Crystal & System & Method & Remark & Result \\
\hline
α-cristobalite SiO2(101) with 4.9 F per nm² & etch step (*O)3SiF + HF(g) + HF(g) → (*O)2SiF2 + *OH + HF(g) (HF breaking the Si-O back bond, with a second HF as the proton's relay), 1.63 nm² cell & HSE06-D3(BJ)//r²SCAN+rVV10 with a CCSD(T) cluster correction & not checked against measurements & co-adsorption energy of both molecules before reaction (negative if bound) -0.54 eV; reaction energy (from the separated reactants to the separated products) 0.20 eV; reaction energy (from the separated reactants to the adsorbed products, before desorption) -0.09 eV \\
(2×1) Si(100) with H on every dimer atom, one each & etch step (*Si)2(*SiH)Si(OH) + H2O(g) + NH3(g) → (*Si)2Si(OH)2 + *SiH2 + NH3(g) (H2O breaking the Si-Si dimer bond, with NH3 as the proton's relay), surface area of 1.18 nm² per cell & RPBE//r²SCAN+rVV10 & not checked against measurements & co-adsorption energy of both molecules before reaction (negative if bound) -0.44 eV; reaction energy (from the separated reactants to the separated products) -0.39 eV; reaction energy (from the separated reactants to the adsorbed products, before desorption) -0.67 eV; desorption energy of the gaseous product 0.27 eV \\